Computed values

r²SCAN+rVV10 run on Cu(111) (clean surface), reaction HfCpCl3 → Hf(C5H5)Cl2* + Cl* (HfCpCl3 = trichloro(cyclopentadienyl)hafnium) at a full inhibitor layer of aniline (bound by aniline → C6H6N* + ½ H2; 5.4 per nm²), less one molecule per cell,, 1.48 nm² cell finished: reacting Hf-Cl distance at the transition state = 3.54 Å, reacting Cl-Cu distance at the transition state = 3.48 Å
r²SCAN+rVV10 run on Ru(0001) (clean surface), reaction HfCl4 → HfCl3* + Cl* at a full inhibitor layer of (dimethylamino)trimethylsilane (bound by SiMe3(NMe2) → SiC5H14N* + ½ H2; 1.9 per nm²), 1.57 nm² cell (remark: the inhibitors move aside, over an unknown barrier) finished: reacting Hf-Cl distance at the transition state = 3.30 Å, reacting Hf-Ru distance at the transition state = 2.51 Å, reacting Cl-Ru distance at the transition state = 3.26 Å
r²SCAN+rVV10 run on disordered RuO2 layer on Ru(0001), with 3.8 OH per nm² (a model of ruthenium's native oxide), reaction HfCl4 → HfCl3* + Cl* at a full inhibitor layer of acetylacetone (enol) (bound by Hacac + OH* → C5H7O2* + H2O; 2.5 per nm²), 1.57 nm² cell (remark: one patch of a glass that a learned potential made) finished: reacting Hf-Cl distance at the transition state = 3.36 Å, reacting Hf-O distance at the transition state = 2.10 Å, reacting Cl-Ru distance at the transition state = 2.39 Å
r²SCAN+rVV10 run on W(110) (clean surface), reaction HfCl4 → HfCl3* + Cl* at a full inhibitor layer of 1-hexyne (bound by BuCCH → C6H9* + ½ H2; 5.4 per nm²), 1.48 nm² cell (remark: the inhibitors move aside, over an unknown barrier) finished: reacting Hf-Cl distance at the transition state = 2.93 Å, reacting Hf-W distance at the transition state = 3.36 Å, reacting Cl-W distance at the transition state = 2.77 Å